DFT results

| formula | space group | system | method | remark | result |
|---|---|---|---|---|---|
| tetragonal FeMn$_2$Ti$_3$ | #123 | biaxial ε$_∥$ = -1.5%, (001) plane | PET-OMat-S (machine-learned potential) | without LO-TO splitting | top optical phonon 320 cm-1 |
| monoclinic AlInSe$_2$Te | #8 | biaxial ε$_∥$ = -1.6%, (001) plane | r²SCAN+rVV10 | - | volume 26 Å³/atom |
| rhombohedral bismuth triselenide | #166 | under uniaxial strain of +2.4% in the [11$\bar{2}$0] direction, other dimensions fixed | GFN1-xTB (tight binding) | - | energy relative to the unstrained cell 3.555 meV/atom; uniaxial stress, positive in tension 1.791 GPa |
| CuAgMnSnSe4 | I-4 | on the lattice of CuAgHgSnSe4 | r²SCAN | - | density of states within about 0.2 eV of the Fermi level 0.044 states/eV per atom; spin polarisation near the Fermi level 78.65 %; largest spin moment on one atom 4.480 μB |
| orthorhombic Pt$_3$NiTa$_6$ | #38 | biaxial ε$_∥$ = -0.75%, (100) plane | r²SCAN | - | density of states within about 0.2 eV of the Fermi level 0.745 states/eV per atom; energy relative to the unstrained cell 2.191 meV/atom; mean in-plane stress, positive in tension -3.116 GPa |
| AlB4N5 | Imm2 | +2% biaxial strain in the (001) plane | PET-OMat-S+D3(BJ) (machine-learned potential) | - | mean lattice thermal conductivity at 300 K 134.3 W/(m K); mean lattice thermal conductivity at 300 K with a single isotope of each element 149.3 W/(m K) |
| B11 AgTi | #129 | under uniaxial strain of +2.4% in the [110] direction | HSE | - | calculated band gap 0.0 eV |
| rhombohedral ordered Ba$_{0.8}$Sr$_{0.2}$Te | #166 | under uniaxial strain of +1.2% in the [0001] direction | GGA-PBEsol | - | lowest optical phonon at the zone centre (negative if imaginary) 35.51 cm⁻¹ |
| rhombohedral ordered In$_{0.6}$Ga$_{0.2}$Al$_{0.2}$Sb | #160 | - | MS0 | doubtful: it includes the strain energy of another functional's geometry | energy of formation -0.1 eV/atom |
| orthorhombic CdPb$_2$S$_3$ | #71 | - | MACE-MPA-0 (machine-learned potential) | - | lowest optical phonon at the zone centre (negative if imaginary) -56.28 cm⁻¹ |
| cubic Sc$_3$LaS$_4$ | #221 | biaxial ε$_∥$ = +1.5%, (001) plane | HSE | - | calculated band gap 0.0 eV |
| TiCu2Ga | Fm-3m | - | GGA-PBEsol | - | phonon-limited resistivity at 300 K 19 μΩ cm |
| rhombohedral ordered Mg$_{0.4}$Cd$_{0.6}$S$_{0.6}$Te$_{0.4}$ | #160 | under uniaxial strain of +1.6% in the [11$\bar{2}$0] direction | PET-OMat-S+D3(BJ) (machine-learned potential) | without LO-TO splitting | top optical phonon 369 cm-1 |
| V2Sn | I4/mmm | at 9 GPa | HSE | - | lowest optical phonon at the zone centre (negative if imaginary) 200.0 cm⁻¹ |
| tetragonal PtCoNbSi$_2$ | #119 | - | GGA-PBEsol | - | energy of formation -0.6 eV/atom |
| orthorhombic Zn$_3$Pt$_6$Mo$_2$Cr | #65 | - | SevenNet-l3i5 (machine-learned potential) | not the ground state | energy of formation -0.4 eV/atom |